Computed values

Task: estimate the HSE12 result for a (100)-oriented surface of tetragonal Ra2MgF6 [I4/mmm, tetragonal] (4.1 Å thick film).
Answer: ionization potential 9.7 eV